DFT results

## Cr<sub>7</sub>Pb (#139)
SOGGA results
remark: doubtful: it includes the strain energy of another functional's geometry
energy of formation: 0.3 eV per atom

## Sr<sub>2</sub>TaO<sub>4</sub> (#139)
MACE-MPA-0 (machine-learned potential) results
energy of formation: -3.0 eV per atom

## PtIr<sub>3</sub>Ge<sub>2</sub> (#187)
LAK results
remark: doubtful: it includes the strain energy of another functional's geometry
energy of formation: 0.0 eV per atom

## Ta<sub>4</sub>Ni (#69)
MACE-MPA-0 (machine-learned potential) results
energy of formation: -0.1 eV per atom